Calculated properties

At the r²SCAN level, a Zr8N2O3(110) slab [C2/m] (slab thickness = 5.5 Å) shows a surface energy of 2.0 J/m².

According to r²SCAN+SOC, Ag2In2GaSn3 [C222] has a calculated band gap of 0.0 eV.

At the PBEsol+D3(BJ) level, beta-KP2SbSe6 [P21] shows a calculated widest gap near the Fermi level of 1.824 eV and a calculated gap between filled and empty levels of 1.824 eV.

At the GGA-PBEsol level, Ag2SnS2Se [Cmc21] shows a formation energy of -0.2 eV per atom.

According to HISS, a LaOH(11-20) slab [R-3m] (slab thickness = 8.0 Å) has a calculated smallest direct gap of 4.294 eV.

According to r²SCAN, Y2Ni2AlGa3 [Cm] has a calculated band gap of 0.0 eV.

According to r²SCAN, a neutral tellurium-site vacancy in CdHg2SeTe2 [I-4m2] (30-atom supercell) has a mean outward shift of the defect site's first shell of neighbours of -0.116 Å and a largest shift of a host atom of 0.936 Å.

According to r²SCAN+rVV10, an indium substitutional on tin in Cd2HfSnO6 [R3] (substituted fraction x = 1/4) (remark: doubtful: the moment doesn't fit the electron count, so bands are partly filled on this k-mesh) has a net spin moment of the cell of 0.855 μB and a largest spin moment on one atom of 0.064 μB.

At the HSE12s level, a ZrPd2Si2(010) slab [Cmc21] (slab thickness = 11.2 Å) shows a work function of 4.3 eV.

According to r²SCAN+D3(BJ), TaSn2S3Se3 [P3m1] has a density of states within about 0.4 eV of the Fermi level of 0.240 states/eV per atom.

At the r²SCAN level, BaDy2NiO5 [Immm] shows a largest spin moment on one atom of 4.855 μB.

At the HSE level, the (110) surface of CaSc4Ga5 [P4/mmm] (7.1 Å film) shows a work function of 3.9 eV.